Calculated properties

With r²SCAN+rVV10, we obtain for K2RuCl6 in I4/mmm a largest atomic moment of 1.32 μB and a magnetisation of 0.00 T.
Calculations on Si3O7H2 in C2 with r²SCAN+rVV10 (remark: without LO-TO splitting) yield a top optical phonon of 3347 cm⁻¹.
Calculations on PtRb2Cl5 in P4/mmm with r²SCAN+rVV10 yield an energy of formation of -1.56 eV per atom.
With HSE06 hybrid DFT, we obtain for VInO4-V a theoretical band gap of 3.04 eV.
With HSE06 hybrid DFT, we obtain for TaHfLuO6 in P-1 a volume of 11.7 Å³ per atom.
Calculations on CrGaS3 in Pnma with DFT (PBE) yield a volume of 21.3 Å³ per atom.
With r²SCAN+D4, we obtain for AuAgS in P21/m a volume of 22.1 Å³ per atom.
Calculations on LiMn2SbO6 in P312 with r2SCAN meta-GGA yield a density of 5.16 g/cm³, an energy above competing phases of 33 meV/atom and a cohesive energy of 4.69 eV/atom.
Calculations on FeTiSi in Pnma with r2SCAN meta-GGA yield an energy of formation of -0.65 eV per atom.
With r²SCANh, we obtain for YCuTe2 in P3m1 a theoretical least direct gap of 2.20 eV and a density of 5.98 g/cm³.
Calculations on In2CdS4 in I-4 with r²SCAN+rVV10 yield a net moment of 0.00 μB per atom.
Calculations on TaKCl6 in P312 with r²SCAN+rVV10 yield a density of 2.98 g/cm³ and a cohesive energy of 3.96 eV/atom.